DFT results

InSeF [C2/m] / r2SCAN+rVV10 / electron mass (at 6° from c) 0.22 m_e / electron mass (at 6° from the normal to the bc plane) 0.26 m_e / electron mass (along b) 0.28 m_e
K3TlTe2 [Ibam] / r2SCAN+rVV10 / band centre from the valence band top (filled shells, Te 5s) -9.86 eV / electrons per atom (filled shells, Te 5p) 5.0 / band centre from the valence band top (filled shells, Te 5p) -1.34 eV
HgCs₂Br₄ [Pnma] / r2SCAN+rVV10 / distance to the next valence band 0.00 eV
Hf₃CP [Cmcm] / r²SCAN / mean Bader charge (Hf) 1.41 e / mean Bader charge (C) -2.26 e / mean Bader charge (P) -1.96 e
Zr3TaSe8 [R-3m] / r2SCAN+rVV10 / quadrupole coupling size (Ta) 939 MHz / highest NQR line (Ta) 201 MHz
Ba4CaZr5O15 [P4/mmm] / r2SCAN shifted to the HSE06 gap / onset of direct absorption at 1 per μm 5.07 eV / calculated onset above band gap 0.43 eV / onset of direct absorption at 10 per μm 5.63 eV / direct absorption at 589 nm 0.00 per μm / efficiency of an ideal solar cell 0.5 μm thick by direct absorption 0.0 %
PtNiCoFe [Pmmm] / r²SCAN / nearest neighbours (Fe–Co) 2.57 Å / nearest neighbours (Ni–Pt) 2.57 Å
HfNiP [P-6m2] / r²SCAN / mean Bader basin volume (Hf) 13.0 Å³ / mean Bader basin volume (Ni) 13.1 Å³ / mean Bader basin volume (P) 16.9 Å³
AuCu₂SbSe₄ [I4̄2m] / r²SCAN / density 6.60 g/cm³
BaRh4As12 [Im-3] / r²SCAN (remark: metallic, and in good metals electrons carry most of the heat) / bulk over shear modulus 1.67 / longitudinal sound speed 5.33 km/s / transverse sound speed 3.07 km/s / mean sound speed 3.41 km/s / Debye temperature 382 K / minimum lattice thermal conductivity 0.90 W/(m K)
ScSrLiS₃ [P2₁/m] / r²SCAN / volume 21.2 Å³ per atom
Ba₇MnB₆O₁₈ [R3̄] / r2SCAN+U / bulk over shear modulus 2.35 / longitudinal sound speed 4.79 km/s / transverse sound speed 2.50 km/s / mean sound speed 2.79 km/s / Debye temperature 341 K / minimum lattice thermal conductivity 0.91 W/(m K)
PbTl₂Pt₃Ca₃ [Amm2] / r²SCAN / colour CIELAB (L*) 81 / colour CIELAB (a*) -1 / colour CIELAB (b*) 10 / colour CIELAB (C*) 10
Li₈Be₅B₆O₁₈ [P1̄] / r2SCAN shifted to the HSE06 gap / onset of direct absorption at 1 per μm 8.36 eV / calculated onset above band gap 0.69 eV / onset of direct absorption at 10 per μm 8.99 eV / direct absorption at 589 nm 0.00 per μm / efficiency of an ideal solar cell 0.5 μm thick by direct absorption 0.0 %
SnGe₄O₉ [C2] / r²SCAN (remark: elastically unstable) / elastic constant (C46) -19.9 GPa
α-NaNH₂ [Fddd] / r²SCAN / r2SCAN gap without the coupling 2.40 eV
TlCoFe2Cl8 [P-1] / r2SCAN+U+rVV10 / states at the Fermi level 0.64 per eV per atom
eta-Co₆Mo₆C / r²SCAN / bulk modulus 263 GPa
MoRhPt4 [C2/m] / r²SCAN / mean interband ε2 from 800 to 2500 nm 79
Zn₇Ru₉Sb₈ [Fm3̄m] / r²SCAN / electrons per atom (filled shells, Sb 5p) 3.4 / band centre from the Fermi level (filled shells, Sb 5p) -3.59 eV
ZrSc₃Si₈ [Pmm2] / r²SCAN / calculated band gap 0.00 eV
ScCeI₄ [P2/m] / r2SCAN+rVV10 / site moments (Ce) 1.49 μB / site moments (Sc) 0.69 μB
ZrTiO4 [P21212] / r2SCAN shifted to the HSE06 gap / refractive index at 589 nm (along a) 2.36 / refractive index at 589 nm (along b) 2.33 / refractive index at 589 nm (along c) 2.24 [measured: ZrTiO4 (Pbcn): refractive index 2.2 (film, at 500 nm)]
PrRu2Ge2 [I4/mmm] / r²SCAN / interband ε2 (3 eV) 9.4 / interband ε2 (5 eV) 9.4